KGeP in R3m | r2SCAN+rVV10 | m$_{e}$*: 0.33 m_0
orthorhombic BiI$_{2}$Cl in Immm, #71 | r2SCAN+rVV10 | m$_{e}$*: 0.25 m_0
trigonal SnAlCaH in P3m1, #156 | r2SCAN+rVV10 | m$_{e}$*: 0.29 m_0
rhombohedral Hf$_{3}$Ba$_{4}$PoO$_{12}$ in R$\bar{3}$, #148 | r²SCAN | m$_{e}$*: 1.54 m_0
rhombohedral WHfNa$_{2}$O$_{6}$ in R$\bar{3}$, #148 | r²SCAN | m$_{e}$*: 0.59 m_0
tetragonal SnCd$_{2}$Se$_{4}$ in I$\bar{4}$, #82 | r2SCAN+rVV10 | m$_{e}$*: 0.15 m_0
rhombohedral potassium trithioantimonate(III) in R3m, #160 | r²SCAN | m$_{e}$*: 1.09 m_0
monoclinic Bi$_{2}$SrO$_{4}$ in C2/m, #12 | PBEsol | m$_{e}$*: 0.49 m_0
monoclinic SnGa$_{2}$SrO$_{6}$ in C2/m, #12 | r²SCAN | m$_{e}$*: 0.37 m_0
monoclinic Cr$_{2}$NiSe$_{2}$S$_{2}$ in C2/m, #12 | r2SCAN+rVV10 | m$_{e}$*: 0.83 m_0
Ba2CdAs2 in Cmc21 | r²SCAN | m$_{e}$*: 0.19 m_0
triclinic VTe$_{4}$I in P$\bar{1}$, #2 | r2SCAN+D4 | m$_{e}$*: 1.05 m_0
trigonal CuSH in P$\bar{3}$m1, #164 | r²SCAN | m$_{e}$*: 0.38 m_0
CaN2Sn in Pna2_1, no. 33 | r²SCAN | m$_{e}$*: 0.30 m_0
CdCl2-type cadmium dibromide | r2SCAN+rVV10 | m$_{e}$*: 0.29 m_0
orthorhombic thallium monofluoride in Pbcm, #57 | r²SCAN | m$_{e}$*: 0.49 m_0